First-principles data

Calculations on host-network oxygen near the interface of a-InGaZnO4 covered by a-HfO2 (1.4 Å into the amorphous InGaZnO4 from interface 1, total charge +1, reaction: O-H → H on another O, sought towards the channel's middle) with HISS + transition-state theory with a kT/h prefactor (remark: one path at one site in one model; not checked against measurements) yield a log10 of the ZPE-corrected forward rate constant in s⁻¹ at 125 °C of 7.7 and a log10 of the ZPE-corrected forward rate constant in s⁻¹ at 400 °C of 10.1.
Calculations on the •Si≡O3 defect near the interface of SiO2 on Si-strained Si0.75Ge0.25(001) (3.6 Å into the amorphous SiO2 from interface 2, total charge 0, reaction: Si-Cl + H2O → Si-OH + HCl) with RPBE + transition-state theory with a kT/h prefactor (remark: one path at one site in one model; the reactants have a lower arrangement; not checked against measurements) yield a log10 of the ZPE-corrected forward rate constant in s⁻¹ at 125 °C of 0.4 and a log10 of the ZPE-corrected forward rate constant in s⁻¹ at 400 °C of 5.7.